DFT results

compound  symmetry  case  theory  remark  result
MgZnCd2Te4  Pm  -  LDA  -  orientationally averaged effective hole mass (harmonic average) 0.241 m_0; E_mix (ref. MgCdTe2 and ZnCdTe2, both Pmc21) 6.336 meV per atom
Mn3HgS3Te  Pmm2  cell parameters taken from Mg3HgS3Te  GGA-PBEsol  -  minimum optical phonon frequency ω_min at the Γ point (imaginary modes negative) 27.11 cm-1
Mg3ZnSi4As8  P1  -  GGA-PBEsol  doubtful  static dielectric constant 12.9
In2MnZnF6  Fm-3m  -  HSE  -  lattice constant a 8.419 Å; density 5.164 g/cm^3; mean nearest-neighbour distance 2.257 Å; shortest In nearest-neighbour distance 2.977 Å; distance from In to its farthest first-shell neighbor 2.977 Å
AuInTe2  I-42d  -  HSE  -  computed band gap 0.00 eV
CdPb3S3Se  Pmmm  -  r²SCAN  doubtful  orientationally averaged effective hole mass (harmonic average) 0.113 m_0
Mg4TaNbN6  C2  -  r²SCAN  -  one-third of the trace of the high-frequency dielectric tensor 7.830; long-wavelength index of refraction (isotropic average) 2.798
Hf2ZrS2Se4  C2/m  (001)-plane biaxial strain: -1%  r2SCAN+D3(BJ)  -  distance from Hf to its farthest first-shell neighbor 2.667 Å; strain perpendicular to the (001) plane 0.715 %
LiMg3Sc4Pt4  P-1  -  r²SCAN  -  average distance from Li to its 12 nearest neighbors 2.924 Å
Al2ScGaN4  R3m  -  GGA-PBEsol  -  bulk modulus 239 GPa
AlGa2N3  Imm2  -  r²SCAN  -  density 5.206 g/cm^3; mean nearest-neighbour distance 1.907 Å; lattice constant a 3.154 Å; lattice constant b 9.462 Å; c 4.456 Å; average Ga-site bond length (4 nearest neighbors) 1.952 Å
CoCuIn3  P3m1  (11-20)-plane biaxial strain: +1%  GGA-PBEsol  -  room-temperature resistivity 11.1 μΩ·cm
Hg4ZnSe5  R3m  -  r²SCAN  -  density 7.452 g/cm^3; mean nearest-neighbour distance 2.605 Å; lattice constant a 4.291 Å; c 52.92 Å; average Hg-site bond length (4 nearest neighbors) 2.661 Å
CdZn4Se4Te  Imm2  -  mBEEF  doubtful: it includes the strain energy of another functional's geometry  formation energy from the elements -0.67 eV/atom
InGa3Sb2As2  Pm  -  r²SCAN  -  formation energy from the elements -0.28 eV/atom
AuCd2AlSe4  I-42m  -  LDA  -  volume 25.3 A^3/atom